Task: estimate the r²SCAN result for a Zn atom (with a share of the trapped electrons; neighbours O at 1.92, 2.01 and 2.09 Å; nearest metal In at 2.65 Å; 4.87 Å from the defect) at interstitial H (charge -1; as a hydroxyl; nearest metals In at 2.6 Å, In at 2.8 Å, Zn at 2.8 Å, In at 2.9 Å and Zn at 3.0 Å) in amorphous 4:2:3 indium-gallium-zinc oxide (remark: not checked against measurements; a learned potential made the glass; it may ionize in a larger cell; metals trap two of the electrons, and in HSE06 such forms are almost never as stable as charge +1; without the cell's charged background, about 0.2 eV higher per unit of positive charge; with the core hole its sign may differ).
Answer: initial-state Zn 1s binding-energy shift (relative to its element's mean in the defect-free film) 0.54 eV and initial-state Zn 1s binding-energy shift (relative to the same atom without the defect) 0.25 eV

Task: estimate the r²SCAN result for a Zn atom (with a share of the trapped electrons; neighbours O at 1.98, 2.17 and 2.20 Å; nearest metal In at 2.58 Å; 1.57 Å from the defect) at an O vacancy holding one H (charge -1; as H on metal; the missing O was bonded to 1 In, 1 Ga and 1 Zn; nearest metals Zn at 1.6 Å, In at 2.0 Å, Ga at 2.5 Å, Zn at 3.1 Å and Zn at 3.5 Å) in amorphous InGaZnO4 quenched at 270 K/ps (remark: not checked against measurements; a learned potential made the glass; it may ionize in a larger cell; metals trap two of the electrons, and in HSE06 such forms are almost never as stable as charge +1; includes a lasting rearrangement of the glass; without the cell's charged background, about 0.2 eV higher per unit of positive charge; with the core hole its sign may differ).
Answer: initial-state Zn 1s binding-energy shift (relative to its element's mean in the defect-free film) 0.67 eV and initial-state Zn 1s binding-energy shift (relative to the same atom without the defect) 0.59 eV

Q: What does r²SCAN give for a Zn atom (neighbours O at 1.94, 2.04 and 2.07 Å; H at 1.66 Å; nearest metal Ga at 2.83 Å; 1.66 Å from the defect) at an O vacancy holding one H (charge +1; as H on metal; the missing O was bonded to 1 In, 1 Ga and 1 Zn; nearest metals Zn at 1.8 Å, In at 2.2 Å, Ga at 2.7 Å, Zn at 3.3 Å and Zn at 3.7 Å) in amorphous In-Ga-Zn oxide (In:Ga:Zn = 1:3:2) (remark: not checked against measurements; a learned potential made the glass; without the cell's charged background, about 0.2 eV higher per unit of positive charge; with the core hole its sign may differ)?
A: The initial-state Zn 1s binding-energy shift (relative to its element's mean in the defect-free film) is 0.58 eV and the initial-state Zn 1s binding-energy shift (relative to the same atom without the defect) is 0.78 eV.

Q: What does r²SCAN give for a Zn atom (bonded to 4 O; 2.43 Å from the defect) at an O vacancy holding two H (charge +2; as one H on metal and a hydroxyl; the missing O was bonded to 3 In and 1 Zn; nearest metals Zn at 2.1 Å, In at 2.1 Å, In at 2.2 Å, In at 2.7 Å and Zn at 2.8 Å) in amorphous indium-zinc oxide (1:3 In:Zn) (remark: not checked against measurements; a learned potential made the glass; without the cell's charged background, about 0.2 eV higher per unit of positive charge; with the core hole its sign may differ)?
A: The initial-state Zn 1s binding-energy shift (relative to its element's mean in the defect-free film) is 0.51 eV and the initial-state Zn 1s binding-energy shift (relative to the same atom without the defect) is 0.26 eV.